Computed values

Formula & Space group & Functional & Remark & Mean spacing of the layers [Å] \\
\hline
GdYBr6 & C2 & PBE+D3(BJ) & - & 6.363 \\
PbV$_{2}$O$_{6}$ & C2/m, no. 12 & rev-vdW-DF2 & - & 8.887 \\
ordered Zr$_{0.5}$Ti$_{0.5}$SnSe$_{4}$ & P2/m, no. 10 & PBE+D3(BJ) & - & 5.916 \\
ordered In$_{0.375}$Ga$_{0.625}$Se & Cm, no. 8 & PBE+D3(BJ) & - & 8.094 \\
As$_{2}$Te$_{3}$ & C2/m, no. 12 & PBE+D3(BJ) & - & 6.969 \\
MnPS$_{3}$ & C2/m, no. 12 & r²SCAN+rVV10 & not the ground state & 6.475 \\
Bi$_{3}$SbTe$_{6}$ & Pm, no. 6 & PBE+D3(BJ) & - & 10.09 \\
TiSnSe$_{4}$ & P2$_{1}$/m, no. 11 & PBE+D3(BJ) & - & 5.938 \\
ZrSnS$_{2}$Se$_{2}$ & Pm, no. 6 & PBE+D3(BJ) & - & 5.941 \\
aurivilliusite (Hg$_{2}$OI) & - & PBE+D3(BJ) & - & 3.265 \\
Hf$_{2}$ZrSe$_{6}$ & C2/m, no. 12 & PBE+D3(BJ) & - & 6.061 \\
BiSbSeTe$_{2}$ & P2/m, no. 10 & PBE+D3(BJ) & - & 9.809 \\